{"compound": "the reaction Pt(CH3)2(Cp)* → Pt(CH3)(Cp)* + CH3* on Si-terminated PtSi(011) (axes b < a < c)", "method": "rev-vdW-DF2", "remark": "the barrier may be far too high, as the path may not begin at the reactant's lowest pose", "Pt–C distance in the transition state, breaking bond [Å]": 2.32, "transition-state imaginary-mode wavenumber with immobile slab atoms, sign dropped [cm^-1]": 121, "Bader charge on the adsorbate in the transition state (net) [e]": -1.02, "ZPE difference between transition state and initial state [eV]": -0.04}